With HSE06 on r2SCAN geometries, we obtain for an O atom (bonded to 1 Ga and 2 Zn; 3.92 Å from the defect) at interstitial H (charge -1; as H on metal; nearest metals Ga at 1.6 Å, Ga at 2.0 Å, In at 2.6 Å, Zn at 3.5 Å and Zn at 3.5 Å) in a-InGaZnO4 (cooling rate 270 K/ps) (remark: such values missed their lab check; a learned potential made the glass; usually not the lowest form at this charge) a ¹⁷O quadrupole coupling constant (C_Q) of 5.05 MHz.